ordered Zr0.5Ti0.5O2(100) surface (I-4m2, tetragonal) by r²SCAN -> E_surf 0.89 J/m^2
PtCu(001) surface (P4/mmm, tetragonal) by GGA-PBE -> E_surf 1.75 J/m^2
ordered Ta0.5Nb0.5WS4 (Pmm2, orthorhombic) by r²SCAN+rVV10 -> magnetic moment per atom 0.00 μB per atom
NaYTe2 (R-3m, rhombohedral), H interstitial by the study of a defect (r²SCAN, against HSE06's band edges) -> E_form (mid-gap Fermi level, growth conditions favoring the defect) 1.82 eV, ΔE_form(H_i, q = +1) at the VBM 1.15 eV
hBN with C on B(0,0) B(1,-1) B(1,1) N(0,-1) N(0,0) N(1,1) at (+1, 0)% strain by ΔSCF with r²SCAN (spin-purified singlet) -> E_ZPL 1.819 eV
Ca3Pd4Si4(001) surface (I4/mmm, tetragonal) by r²SCAN -> work function 2.50 eV
SmSCl (Pmmn, orthorhombic) by vdW-DF-cx -> average volume per atom 27.4 Å³/atom
Sr2Cu2O5 (P4/mmm) by r²SCAN -> formation energy per atom -1.74 eV atom⁻¹
Rh2Si (Pnma, orthorhombic) by r²SCAN -> formation energy per atom -0.75 eV atom⁻¹
(CH3)2SiHN(CH3)2 (T = 150 °C) by PySCF (B3LYP, small basis) -> energy of reaction on the oxide -0.67 eV, common logarithm of the selectivity for the oxide surface 11.2, log₁₀ of the exposure P·t required to coat the hole, in Pa·s 6.93, log₁₀(fraction of the slower surface coated) -10.7
GdRu2SiC (Cmcm, orthorhombic) by r²SCAN -> magnetic moment per atom 0.00 μB per atom
Si3BC3P (P3m1, trigonal) by r²SCAN -> density ρ 3.15 g/cc, atomization energy per atom 6.07 eV atom⁻¹